DFT results

Crystal  Space group  Theory  Result
MgGa2Se2STe  P1  r2SCAN  low-frequency dielectric constant 9.0
Sr$_{2}$NiCuSb$_{2}$  P-6m2  HSE06  DOS within ~0.2 eV of E$_{F}$ 0.223 states/eV per atom